compound	symmetry	system	theory	remark	result
CH3CH2I(ads) → C2H5(ads) + I(ads) on Ir(111) at a PF3 precoverage of 2.9 nm⁻²	-	slab cell with a surface area of 1.03 nm²	optB88-vdW//rev-vdW-DF2	not checked against measurements	reaction energy (each species adsorbed separately) -1.12 eV
hydroxylated m-HfO2(-111) surface (OH coverage: 2.3 nm⁻² terminal, 2.3 nm⁻² bridging)	-	band of the antisymmetric Hf-O stretch of O bonded to three Hf and Mo (mixed with the symmetric Mo-F stretch of F bonded to Hf and Mo; the 2nd highest in wavenumber of 3 such; one mode per cell) at the reacting site after the step O-MoF5* + H2O → O-MoF4(OH)* + HF (earlier: MoF6 binds at O-H and loses F as HF), 1.3 nm² per periodic cell	rev-vdW-DF2	other bonds also changed, which the equation doesn't show; the product may have lower forms	mean length of the stretching bonds 2.261 Å
amorphous indium-zinc oxide (2:1 In:Zn)	-	O atom (bonded to 2 In and 2 Zn at 1.96 to 2.27 Å), pristine, quenched model 5	LAK on r2SCAN geometries	such values missed their lab check; a learned potential made the glass	quadrupole coupling C_Q of ¹⁷O -1.80 MHz
interstitial H near the interface of Al2SiO5 on GaN(0001)	-	2.5 Å into the amorphous Al2SiO5 from interface 1, the Ga face, (0001), of GaN against Al2SiO5, bonded to 1 O at charge +1, bonded to 1 Al + 1 Si at charge -1	HSE	one site in one model; a metastable level; includes a wider rearrangement of the stack; this method missed its lab check	transition level above valence band of GaN (0/-1) 1.20 eV; transition level below conduction band of GaN (0/-1) 2.01 eV; transition level above valence band of amorphous Al2SiO5 (0/-1) 2.02 eV; transition level below conduction band of amorphous Al2SiO5 (0/-1) 3.69 eV
VN (vanadium mononitride)	P-6m2, No. 187	point defect Ga_V	r²SCAN	not checked against measurements	solution energy (against bulk Ga and bulk V) 4.87 eV
Ta2N (ditantalum nitride)	P-31m, No. 162	point defect Be_i	r²SCAN	-	Bader charge of Be 0.53 e; magnetic moment of Be 0 μB; relaxation volume 7.5 Å³; shortest Be-Ta distance 2.23 Å; shortest Be-N distance 2.57 Å
the transition state of the gas-phase ligand exchange MoBr4 + Al(CH3)3 → Mo(CH3)Br3 + Al(CH3)2Br	-	triplet path, step 2 of 2	ωB97X-V	-	Mo-Br distance (bond that the reaction breaks) 2.74 Å; Mo-Br Mayer bond order (bond that the reaction breaks) 0.56; Al-C distance (bond that the reaction breaks) 2.24 Å; Al-C Mayer bond order (bond that the reaction breaks) 0.37; Mo-C distance (bond that the reaction forms) 2.20 Å; Mo-C Mayer bond order (bond that the reaction forms) 0.85
initially unpassivated 4H-SiC(11-20) with 29.8 nm⁻² adsorbed F	-	reaction F(g) → F(surface), 1.07 nm² slab cell	rev-vdW-DF2//r2SCAN+rVV10	r2SCAN+rVV10 missed its lab check on metals; a rebuilt layer, which a real surface needn't reach	mean reaction energy (from zero up to this coverage) -4.98 eV
amorphous indium-zinc oxide (1:2 In:Zn)	-	H atom (neighbours Zn at 1.62 Å (which has 3 O), In at 2.04 Å (4 O); nearest O at 2.53 and 2.62 Å) at an O vacancy holding two H (charge 0; as two H on metals; the missing O was bonded to 1 In and 3 Zn; nearest metals Zn at 1.8 Å, In at 1.8 Å, Zn at 2.2 Å, Zn at 2.7 Å and In at 3.2 Å)	LAK on r2SCAN geometries	such values missed their lab check, which had only other elements; a learned potential made the glass	quadrupole coupling C_Q of ²H 0.050 MHz; field-gradient asymmetry η 0.65
bare Ru(0001)	-	Cl atom (in Cl3Si; bonded to Si, and to Ru of the surface; one of 2 alike) of the adsorbed product of the step SiCl4 → SiCl3* + Cl*, coverage 0.99 per nm²	RPBE ΔSCF on r2SCAN+rVV10 geometries	not checked against measurements; the product may have lower forms	core-level Cl 2p3/2 binding-energy shift (relative to Cl bonded to Si in gaseous SiCl4, after adding the adsorbate-free surface's work function) -2.55 eV
cubic yttrium(III) oxide	-	(Ca_Y–N_O) defect complex, charge -1, spin 1/2, on the Y site with 6 O at a mean 2.28 Å, about C1 symmetry, nucleus: O with 3 Y at 2.21 to 2.29 Å and 1 Ca at 2.38 Å, 3.1 Å from the atom with the most spin	HSE	-	isotropic ¹⁷O hyperfine coupling a -2.42 MHz; axial ¹⁷O hyperfine coupling b (A∥ = a + 2b) -2.04 MHz; quadrupole coupling eQVzz/h of ¹⁷O -0.95 MHz; field-gradient asymmetry η 0.46; net spin on the atom (in its Voronoi cell) 0.011 electrons; net p spin on the atom (in its PAW sphere) 0.009 electrons
TaC	Fm-3m	free-standing 0.67 nm thick (100) film, 3 atomic layers, 300 K, current along [001]	PBEsol + non-self-consistent spin-orbit coupling on rescaled r2SCAN geometries	not checked against measurements	ballistic conductance per width (Fermi level shifted by -0.2 eV) 6.51 G₀/nm; ballistic conductance per width (Fermi level shifted by -0.1 eV) 7.36 G₀/nm; ballistic conductance per width (Fermi level shifted by +0.1 eV) 7.81 G₀/nm; ballistic conductance per width (Fermi level shifted by +0.2 eV) 7.97 G₀/nm
SiH3N(C(CH3)(NCH(CH3)2))(CH(CH3)2) adsorbed on Ni/Si-terminated NiSi(010) (axes b < a < c)	-	-	rev-vdW-DF2	a lower, chelated state may have been missed	shortest bond from adsorbate C to surface Si 2.08 Å; shortest bond from adsorbate N to surface Si 1.75 Å; shortest bond from adsorbate Si to surface Ni 2.27 Å; shortest bond from adsorbate H to surface Ni 1.57 Å; longest C-C bond length within the adsorbate 1.54 Å; longest C-N bond length within the adsorbate 1.49 Å
ordered Ga0.25Al0.75P	P-43m, No. 215	point defect Na_Ga, ordered alloy	r²SCAN	-	distance from the Na atom to its nearest neighbour, P (charge 0) 2.63 Å; displacement of the Na atom from the lattice site (charge 0) 0.11 Å; distance from the Na atom to its nearest neighbour, P (charge -1) 2.63 Å; displacement of the Na atom from the lattice site (charge -1) 0.23 Å; distance from the Na atom to its nearest neighbour, P (charge -2) 2.59 Å; displacement of the Na atom from the lattice site (charge -2) 0.01 Å
Ge (germanium)	Fd-3m, No. 227	He interstitial at the 90° Shockley partial dislocation, Burgers vector 1/6⟨112⟩, line along ⟨110⟩, glide plane (111), core structure: glide set, with the double-period reconstruction, one defect per 16.1 Å of line	r²SCAN	this method missed its lab check in Si	binding energy to the dislocation (positive if they attract, Fermi level 0.02 eV above the valence band) 0.45 eV; binding energy to the dislocation (positive if they attract, Fermi level 0.24 eV above the valence band) 0.45 eV
amorphous In-Zn oxide (In:Zn = 1:3)	-	O atom (bonded to 2 In and 2 Zn; 3.90 Å from the defect) (the higher in coupling of 2 such) at an O vacancy with one H 4.1 Å away (charge -1; as H on metal; the missing O was bonded to 1 In and 3 Zn; the metals nearest to the vacant site are In at 1.4 Å, Zn at 1.8 Å, Zn at 2.1 Å, Zn at 2.7 Å and Zn at 3.3 Å)	HSE06 on r2SCAN geometries	such values missed their lab check; a learned potential made the glass; it may ionize in a larger cell; metals trap two of the electrons, and in HSE06 such forms are almost never as stable as charge +1	quadrupole coupling C_Q of ¹⁷O 2.22 MHz